First-principles data

Calculations on Ni3S8Ta2 (space group Pbam) with r2SCAN+rVV10 yield a ρ_calc of 5.59 g/cm³, an energy relative to the most stable decomposition products of -30 meV/atom and a cohesive energy Ec of 5.18 eV atom⁻¹.
Calculations on body-centered orthorhombic BeH2 with DD-r2SCANH yield a DD-r²SCANH direct–fundamental gap difference Eg,dir − Eg of 0.00 eV.
Calculations on Ni2Sc3 (space group R-3) with r2SCAN+rVV10 yield a magnetic moment per atom of 0.00 μB per atom.
With r2SCAN+rVV10, we obtain for a (110) slab of Nb6O29Sr14 (space group P1) (remark: may be polar) a surface formation energy of 1.07 J m-2.
With r2SCAN, we obtain for Ga2GeO7Sr2 (space group P21) an E_form of -2.52 eV atom⁻¹.
Calculations on F6Mg2V (space group P42/mnm) with Boltzmann equation in the hybrid HSE06 (remark: without scattering by spins) yield a ratio of maximum to minimum directional lattice thermal conductivity at 300 K from the Boltzmann transport equation with HSE06 of 1.35, a min. principal κL (300 K, BTE, HSE06) of 12.18 W/(m K) and a directionally averaged HSE06 κL at 300 K of 13.59 W/(m K).
Calculations on BeMgP4Sn2 (space group I-4) with HSE06 yield a computed Eg (direct) of 1.96 eV.
With GW (G0W0@r2SCAN), we obtain for Br2ClHg3Sb (space group Pm) (start: r²SCAN) a computed bandgap energy of 1.29 eV.
Calculations on Ti4CN3 (space group R-3m) with r2SCAN yield a superconducting gap variation across the Fermi surface (r2SCAN, SOC-corrected where applicable) of 44 %, a defect-free London length λL calculated with r2SCAN, including the spin-orbit correction if any of 39 nm, a clean-limit coherence length (r2SCAN, with any SOC correction) of 94 nm, a λ × mean-squared phonon energy from r2SCAN (SOC correction included, if any) of 1184 meV² and an Allen–Dynes logarithmic average frequency of 36.3 meV.
Calculations on BaLaPb6 (space group P4/mmm) with r2SCAN yield a current spin polarization (I_maj − I_min)/(I_maj + I_min) of 0.00 %, an ωp,min over all directions of 5.46 eV, a largest principal plasma frequency of 5.84 eV, a ρ × λ of 13.8 10⁻¹⁶ Ω m², a ρλ along the best axis of 12.7 10⁻¹⁶ Ω m² and a worst-axis ρλ product of 14.5 10⁻¹⁶ Ω m².
With r2SCAN, we obtain for a (01-1) slab of ScTe5 (space group P-1) (remark: perhaps lowered by a distortion) a surface formation energy of 0.04 J m-2.
With r2SCAN, we obtain for Ba2Ir3O8 (space group R-3m) a ρ_calc of 8.19 g/cm³, an energy relative to the most stable decomposition products of 78 meV/atom, a cohesive energy Ec of 5.25 eV atom⁻¹ and a total DOS at the Fermi energy of 0.48 per eV per atom.